Simulation summary

| Crystal | Space group | Functional | Result |
|---|---|---|---|
| Ge2MnSc2 | C2/m | r2SCAN meta-GGA | plasma frequency 1.27 eV; rms Fermi velocity 1.91 ×10⁵ m/s; resistivity times mean free path 68.5 ×10⁻¹⁶ Ω m²; lowest plasma frequency 1.06 eV; highest plasma frequency 1.53 eV; resistivity times mean free path along best axis 49.7 ×10⁻¹⁶ Ω m² |
| InMg2Rh | I-4m2 | r2SCAN meta-GGA | absorption of a small sphere in water (400 to 700 nm) 13 μm²/μm³; absorption of a small sphere in water (700 to 1350 nm) 6.6 μm²/μm³ |